First-principles data

When BaVS3 (barium vanadium trisulfide) in Cc is calculated with r2SCAN and HSE06 (remark: signs depend on the cell's orientation), the e11 is -0.44 C m⁻², the e12 is -0.12 C m⁻², the e13 is -0.01 C m⁻², the e15 is 0.16 C m⁻², the e24 is -0.14 C m⁻² and the e26 is 0.00 C m⁻². We ran r2SCAN on Sn6SiO8 in F-43m and found that its average high-frequency dielectric constant ε_∞ is 5.02. When La3MoO7 in P212121 (at 300 K) is calculated with r2SCAN+U, the lattice thermal conductivity along the a axis within a single 100 nm grain is 1.2 W/m-K, the intragrain lattice thermal conductivity along b for a grain size of 100 nm is 2.0 W/m-K and the lattice thermal conductivity κ_L of an individual 100 nm crystallite along the c axis is 1.5 W/m-K. We ran r2SCAN on Ca4Hf4O11 in Pm and found that its average LO phonon energy is 65 meV. When alpha-vanadium oxysulfate in P4/n (600 K) is calculated with r2SCAN+U+rVV10, the frequency below which phonons contribute 50% of κ_L in 100 nm grains is 114 1/cm and the frequency below which phonons contribute 90% of κ_L in 100 nm grains is 392 1/cm. When AlSiAsS in P3m1 is calculated with r2SCAN+rVV10, the constant-volume specific heat (Cv, 298 K) is 0.524 kJ/(kg K). We ran r2SCAN+SOC on holes in NaAu(IO3)4 in P1 (remark: The holes are so heavy that they may hop rather than move in bands, which the calculation assumes) and found that its absolute Seebeck coefficient S(T = 600 K) at doping level N = 1e+18 cm⁻³ is 781 μV/K, its absolute Seebeck coefficient S(T = 600 K) at doping level N = 1e+19 cm⁻³ is 583 μV/K, its absolute Seebeck coefficient S(T = 600 K) at doping level N = 1e+20 cm⁻³ is 384 μV/K and its absolute Seebeck coefficient S(T = 600 K) at doping level N = 1e+21 cm⁻³ is 185 μV/K. When RbBiS2 in R-3m (300 K) is calculated with r2SCAN+rVV10, the third-order anharmonic force in classically sampled thermal configurations as a percent of the harmonic force is 22, the % of heat-carrying phonon scattering from 4ph processes is 16 and the percentage of lattice thermal conductivity from wave-like tunnelling is 11. We ran HSE06+SOC on holes in Mg2HfO4 in C2/m and found that its maximum power factor divided by relaxation time at room temperature is 8.9 ×10¹⁰ W/(m K² s), its maximum power factor divided by relaxation time at 600 K is 34 ×10¹⁰ W/(m K² s) and its maximum power factor divided by relaxation time at 900 K is 55 ×10¹⁰ W/(m K² s). We ran r2SCAN+U and HSE06 on MgMnTeO6 in P312 and found that its second-order elastic constant C11 is 322 GPa, its second-order elastic constant C12 is 118 GPa, its second-order elastic constant C13 is 63.5 GPa, its second-order elastic constant C33 is 169 GPa, its second-order elastic constant C44 is 58.2 GPa and its second-order elastic constant C15 is 7.4 GPa. When La2YScS6 in P2_1/c (600 K) is calculated with r2SCAN, the third-order anharmonic force in classically sampled thermal configurations as a percent of the harmonic force is 26, the % of heat-carrying phonon scattering from 4ph processes is 23 and the percentage of lattice thermal conductivity from wave-like tunnelling is 34. When Eu(SCN)2 (europium(II) thiocyanate) in C2/c is calculated with r2SCAN (remark: without LO-TO splitting), the highest Γ-point phonon frequency is 2074 1/cm. When holes in Ag2ZnSiS4 in Pmn2_1 is calculated with r2SCAN+SOC, the absolute Seebeck coefficient S(T = 900 K) at doping level N = 1e+18 cm⁻³ is 719 μV/K, the absolute Seebeck coefficient S(T = 900 K) at doping level N = 1e+19 cm⁻³ is 521 μV/K, the absolute Seebeck coefficient S(T = 900 K) at doping level N = 1e+20 cm⁻³ is 325 μV/K and the absolute Seebeck coefficient S(T = 900 K) at doping level N = 1e+21 cm⁻³ is 142 μV/K. When AlRuO4 in P2_1/c is calculated with r2SCAN (remark: without LO-TO splitting), the highest Γ-point phonon frequency is 798 1/cm. When MgCdS2 in Pna21 is calculated with r2SCAN, the Mg root mean square displacement (1D RMSD) at 298 K is 0.117 Å, the Cd root mean square displacement (1D RMSD) at 298 K is 0.127 Å and the S root mean square displacement (1D RMSD) at 298 K is 0.112 Å. When BaCaAl4O8 in Imm2 is calculated with r2SCAN, the constant-volume specific heat (Cv, 298 K) is 0.586 kJ/(kg K). We ran r2SCAN on HoMoB4 in Pbam and found that its Ho root mean square displacement (1D RMSD) at 298 K is 0.052 Å, its Mo root mean square displacement (1D RMSD) at 298 K is 0.043 Å and its B root mean square displacement (1D RMSD) at 298 K is 0.060 Å. When Ba3Ca2Si2N6 in C2/c (at 300 K) is calculated with r2SCAN, the 50% quantile of the κ_L-weighted phonon frequency distribution is 48 1/cm and the 90% quantile of the κ_L-weighted phonon frequency distribution is 197 1/cm. We ran HSE06+SOC on holes in VO2F (vanadium dioxide fluoride) in Pnma and found that its absolute Seebeck coefficient S(T = 900 K) at doping level N = 1e+18 cm⁻³ is 810 μV/K, its absolute Seebeck coefficient S(T = 900 K) at doping level N = 1e+19 cm⁻³ is 612 μV/K, its absolute Seebeck coefficient S(T = 900 K) at doping level N = 1e+20 cm⁻³ is 414 μV/K and its absolute Seebeck coefficient S(T = 900 K) at doping level N = 1e+21 cm⁻³ is 217 μV/K. When NiP3 in Im-3 is calculated with r2SCAN, the plasma frequency ω_p is 2.7 eV, the root mean square electron velocity on the Fermi surface is 0.29 ×10⁶ m/s, the ħω_ln is 35 meV, the ħω̄_2 is 39 meV, the electron-phonon coupling constant λ times mean square phonon energy is 880 meV² and the energy below which phonons contribute 50% of the EPC constant λ is 39 meV. When MgTi4O8 in P1 is calculated with r2SCAN+U and HSE06, the highest polar LO phonon frequency is 846 1/cm. We ran r2SCAN+U on CrGeNbO6 in P4_2nm (300 K) and found that its lattice thermal conductivity along the a axis within a single 100 nm grain is 8.8 W/m-K, its intragrain lattice thermal conductivity along b for a grain size of 100 nm is 8.8 W/m-K and its lattice thermal conductivity κ_L of an individual 100 nm crystallite along the c axis is 8.0 W/m-K. When ordered HgTe0.8Se0.2 in R3m is calculated with HSE06+SOC, the undoped electrical conductivity over relaxation time at room temperature is 0.59 ×10¹⁸ per Ω m s, the undoped electrical conductivity over relaxation time at 600 K is 1.6 ×10¹⁸ per Ω m s and the undoped electrical conductivity over relaxation time at 900 K is 2.9 ×10¹⁸ per Ω m s. We ran r2SCAN on NaBa3TaO6 in R-3c (300 K) and found that its frequency below which phonons contribute 50% of κ_L in 100 nm grains is 59 1/cm and its frequency below which phonons contribute 90% of κ_L in 100 nm grains is 199 1/cm.